Simulation summary

Li₃Ag₂Sb (P6̄2m) by r2SCAN -> net magnetic moment μ 0.00 μ_B/atom
ScPt₂Sn₂ (P6₃/mmc) by r2SCAN -> net magnetic moment μ 0.00 μ_B/atom
Na3ICl2 (Cmcm) by PBE -> net magnetic moment μ 0.00 μ_B/atom
Li₃Fe₃Te₂O₁₂ (P1) by r²SCAN+U -> net magnetic moment μ 0.25 μ_B/atom
PuNbO₄ (C2/c) by r2SCAN -> net magnetic moment μ 0.00 μ_B/atom
LiMo2S4F (R-3m) by r²SCAN+rVV10 -> net magnetic moment μ 0.00 μ_B/atom
RbReN₃Cl₅ (I4/mmm) by r²SCAN+rVV10 (remark: the magnetic order is undecided) -> net magnetic moment μ 0.00 μ_B/atom
SrMgC₄ (R32) by r2SCAN -> net magnetic moment μ 0.00 μ_B/atom